Simulation summary

[PET-OMat-S (machine-learned potential)] Sr2Rh [Fm-3m] (remark: without LO-TO splitting): top zone-centre optical mode = 124 cm⁻¹
[MACE-MPA-0+D3(BJ) (machine-learned potential)] C2MgN2S2 [P2_1/c] (remark: without LO-TO splitting): top zone-centre optical mode = 2143 cm⁻¹
[r2SCAN+D3(BJ)] RbGaC2O6 [R-3] (remark: without LO-TO splitting): top zone-centre optical mode = 1424 cm⁻¹
[PET-OMat-S+D3(BJ) (machine-learned potential)] Cd3Hg3SeTe5 [Pmm2] (remark: without LO-TO splitting): top zone-centre optical mode = 168 cm⁻¹